Calculated properties

Q: What does G0W0@ωB97X-D3(BJ)//ωB97X-D3(BJ) give for gaseous Ru(CO)3(thf) (name: tricarbonyl(tetrahydrofuran)ruthenium) (remark: not checked against measurements)?
A: The binding energy of occupied level 1 (counted from the highest, with levels of like energy grouped) is 7.3 eV, the binding energy of occupied level 2 (counted from the highest, with levels of like energy grouped) is 7.5 eV, the binding energy of occupied level 3 (counted from the highest, with levels of like energy grouped) is 8.1 eV, the binding energy of occupied level 4 (counted from the highest, with levels of like energy grouped) is 9.1 eV, the binding energy of occupied level 5 (counted from the highest, with levels of like energy grouped) is 11.4 eV and the binding energy of occupied level 6 (counted from the highest, with levels of like energy grouped) is 13.1 eV.

Task: estimate the RPBE//r2SCAN+rVV10 result for the ligand transfer F* + HCl → Cl* + HF, which hands Cl to a top Al atom (originally bonded to 5 F) on α-AlF3(01-12) at its fivefold site (1.92 nm² cell) (remark: not checked against measurements; the ligand ends on another atom).
Answer: reaction energy (from the most strongly bound state found to the separated products) 0.92 eV

Q: What does RPBE//rev-vdW-DF2 give for Si2Cl6 adsorbed on Co/Si-terminated CoSi(100) precovered with 3.4 PF3 per nm² (1.17 nm² cell) (remark: the same calculation in rev-vdW-DF2 missed its lab check on clean surfaces; an adsorbed state may be short-lived)?
A: The change in adsorption energy from the clean surface (positive if weaker) is 0.99 eV.

Q: What does DFT-PBEsol give for a single Rh adatom at a close-packed step of V(110) (remark: the same calculation in r2SCAN+rVV10 missed its lab check on barriers; the adatom is metastable, as it's lower once it enters or rearranges the surface)?
A: The hopping barrier on the upper terrace is 0.348 eV, the hopping barrier along the step's foot is 0.377 eV, the barrier for descending the step by a hop, from its upper edge is 1.442 eV, the Ehrlich-Schwoebel barrier by a hop (descent saddle less terrace saddle) is 1.212 eV, the barrier for descending the step by exchange, from its upper edge is 0.382 eV and the Ehrlich-Schwoebel barrier by exchange (descent saddle less terrace saddle) is 0.151 eV.

Q: What does DFT-r2SCAN give for an O atom (bonded to 2 In, 1 Ga and 1 Zn; 3.46 Å from the defect) at an O vacancy (charge +2; the missing O was bonded to 2 In and 1 Ga; nearest metals Ga at 1.8 Å, In at 2.4 Å, In at 2.6 Å, Zn at 3.2 Å and In at 3.5 Å) in a-InGaZnO (In:Ga:Zn = 5:1:6) (remark: not checked against measurements; a learned potential made the glass; without the cell's charged background, about 0.2 eV higher per unit of positive charge; with the core hole its sign may differ)?
A: The initial-state O 1s binding-energy shift (relative to its element's mean in the defect-free film) is 0.24 eV and the initial-state O 1s binding-energy shift (relative to the same atom without the defect) is 0.14 eV.

Q: What does RPBE//rev-vdW-DF2 give for the reaction SiH3CH3* → CH3* + SiH3* on Ni-terminated δ-Ni2Si(100) (axes b < a < c) precovered with 2.9 PF3 per nm² (1.05 nm² cell) (remark: not checked against measurements; it may split as it lands; the layer rearranges into a higher form than its reference, and a lower one may exist)?
A: The reaction energy (each species adsorbed separately) is 0.39 eV.

Q: What does DFT-r2SCAN give for a free-standing 0.68 nm thick (112) film of NbAs in I41md (6 atomic layers, unlike faces with the top one Nb-terminated, with 3.2 N atoms/nm² adsorbed in an ordered layer on the top face, 300 K, current along [1-10]) (remark: not checked against measurements; magnetic here, unlike the bulk, perhaps spuriously; functionals differ widely on its moments; very sensitive to the Fermi level; for the clean film: gapped, so only thermal carriers conduct and the value is very unsure)?
A: The ratio to the clean film's ballistic conductance (along the same crystal direction) is 2.36.

Task: estimate the HSE06 on r2SCAN geometries result for an O atom (bonded to 2 Ga; 3.75 Å from the defect) at an O vacancy (charge 0; the missing O was bonded to 3 Ga; nearest metals Ga at 1.4 Å, Ga at 1.7 Å, Ga at 2.3 Å, Ga at 3.3 Å and Ga at 3.4 Å) in amorphous Ga2O3 (remark: such values missed their lab check; a learned potential made the glass; includes a lasting rearrangement of the glass).
Answer: quadrupole coupling C_Q of ¹⁷O 5.96 MHz

Task: estimate the harmonic transition-state theory on optB88-vdW//rev-vdW-DF2 result for the reaction TiCpCl3* → TiCpCl2* + Cl* on Si-terminated C49-TiSi2(021) (axes a < c < b) (remark: the same calculation in rev-vdW-DF2 missed its lab check on barriers; an adsorbed state has a lower form, perhaps behind a barrier; DFT didn't follow the whole path).
Answer: log10 of the forward rate constant in s⁻¹ (200 °C) 10.6, log10 of the forward rate constant in s⁻¹ (300 °C) 10.9 and log10 of the forward rate constant in s⁻¹ (400 °C) 11.1

Task: estimate the DFT-r2SCAN result for an Al vacancy near the interface of pseudomorphic Al0.5Ga0.5N on GaN(0001) (1.6 Å into the Al0.5Ga0.5N from interface 1, the Ga face, (0001), of GaN against Al0.5Ga0.5N, at a site bonded to 4 N, Fermi level at the VBM of GaN, against fcc Al) (remark: one site in one model; the defect moves or rebonds away from this site; not checked against measurements).
Answer: formation energy (charge +3) 8.95 eV and formation energy (charge +2) 9.36 eV

Task: estimate the HSE06 ΔSCF on r2SCAN geometries result for a metal with a share of the trapped electrons at an O vacancy (charge 0) in a-InGaZnO (In:Ga:Zn = 2:3:1) (remark: not checked against measurements; a learned potential made the glass; some sites include a lasting rearrangement of the glass).
Answer: core-level Ga 2p binding-energy shift (relative to its element's mean in the defect-free film, mean over 32 sites where that is Ga) -0.38 eV, core-level Ga 2p binding-energy shift (relative to its element's mean in the defect-free film, lowest of 32 sites where that is Ga) -1.08 eV, core-level Ga 2p binding-energy shift (relative to its element's mean in the defect-free film, highest of 32 sites where that is Ga) 0.09 eV, scatter (1σ) of the core-level Ga 2p binding-energy shift (over 32 sites where that is Ga) 0.30 eV, core-level Ga 2p binding-energy shift (relative to its element's mean in the defect-free film, mean over the 29 sites where it's bonded to 3 O) -0.37 eV and core-level Ga 2p binding-energy shift (relative to its element's mean in the defect-free film, mean over the 3 sites where it's bonded to 4 O) -0.49 eV

Q: What does LDA on rescaled PBEsol geometries give for the step along [0001] on the (10-10) surface of Co in P63/mmc (unreconstructed, terrace ending in a close pair of planes, one layer high, from the vicinal (2-1-10) surface with terraces 3.7 Å wide, second lowest-energy edge termination in PBEsol, whose least coordinated atom is Co with 5 neighbours) (remark: the same calculation in r2SCAN+rVV10 missed its lab check)?
A: The step formation energy per period is 1167 meV and the step formation energy per length is 298.0 meV/Å.

Q: What does DFT-r2SCAN give for interstitial H paired with Cu substituting for Ru in Ru in P63/mmc (96-site supercell, 4.27 Å apart, sharing 1 host neighbour, H beside 6 Ru) (remark: not checked against measurements)?
A: The binding energy (positive if they attract) is -0.005 eV.

Q: What does DFT-r2SCAN give for wurtzite AlN with Dy on 25% of the cation sites (stress-free, one quasi-random Al36Dy12N48 cell, lowest unconstrained path found for polarization reversal in 48 formula units) (remark: not checked against measurements)?
A: The switching barrier is 57.2 meV per formula unit.

Q: What does RPBE//r2SCAN+rVV10 give for the etch step (*N)SiF3 + COF2(g) → *N(COF) + SiF4(g) (COF2 breaking the last Si-N back bond; once the site has reacted with 2 HF; the site also has a dative bond) on (0001)-oriented β-Si3N4 covered by NH2 and NH species at respective areal densities of 6.0 and 6.0 per nm² (1.50 nm² cell) (remark: not checked against measurements; other bonds change too; the by-product is still bonded; the reference surface relaxed to a lower form)?
A: The reaction energy (from the separated reactants to the adsorbed products, before desorption) is -0.58 eV and the desorption energy of the gaseous product is -0.74 eV.

Q: What does DFT-r2SCAN give for WC in P-6m2 (WC-type structure, in shear on (10-11) along [-12-10], other stresses relaxed)?
A: The distance between the W-C neighbours that the load stretches most (at 17.5% shear strain) is 2.448 Å, the distance between the W-C neighbours that the load stretches most (at 19.7% shear strain) is 2.510 Å, the distance between the W-C neighbours that the load stretches most (at 21% shear strain) is 2.547 Å, the distance between the W-C neighbours that the load stretches most (at 22.8% shear strain) is 2.613 Å and the distance between the W-C neighbours that the load stretches most (at 24.5% shear strain) is 2.679 Å.